First-principles data

With r2SCAN on r2SCAN+rVV10 geometries, we obtain for a surface Al atom (bonded to 4 O, and to Cl of the adsorbate; 1.0 Å below the adsorbate-free surface's top heavy atom) beside reacted HfCl4 (split into Cl3Hf (on Al and O) and Cl (on Al)) on bare non-crystalline Al<sub>2</sub>O<sub>3</sub> (coverage 0.90 per nm²) (remark: one small patch, and a learned potential made the glass; other products may be lower) a ground-state partial charge on Al from Bader analysis of 2.48 e and a Q<sub>Bader</sub> of Al (final state, incl. core-hole charge) of 2.88 e.